Crystal	Symmetry	Theory	Result
tetragonal ordered Mg₀.₅Cd₀.₅PbO₂	P4mm, No. 99	hybrid DFT (HSE06)	theoretical bandgap 2.12 eV
cubic PbRbBr₃	-	DFT-PBEsol	G_H 8.06 GPa; E_VRH 21.50 GPa; elastic stiffness coefficient c11 52.27 GPa; elastic stiffness coefficient c12 6.02 GPa; elastic stiffness coefficient c44 3.24 GPa